{"formula": "rhombohedral indium gallium zinc oxide", "sg": "R3m, #160", "case": "Ca atom occupying a Ga lattice site (CaGa), ordered model, charge -1, no free-carrier scattering, 1e20 defects/cm³, averaged over directions", "xc": "r2SCAN + T-matrix and Boltzmann transport", "remark": "this method missed its lab check on dopants that give free carriers; the real, disordered material conducts heat much less well", "phonon thermal conductivity at 300 K with the defect's mass mismatch but unchanged force constants [W/(m·K)]": 24.4}
{"formula": "α-cristobalite SiO2(101) with 4.9 single silanols per nm²", "case": "band of the torsion of OH bonded to Si (one mode per cell) at the reacting site after the step O-H* + HfBr4 → O-HfBr3* + HBr, 1.6 nm² cell", "xc": "r2SCAN+rVV10", "remark": "such values missed their lab check in r2SCAN+rVV10; the product may have lower forms", "harmonic vibrational frequency [cm-1]": 491, "ω_harm (D in place of H) [cm-1]": 353}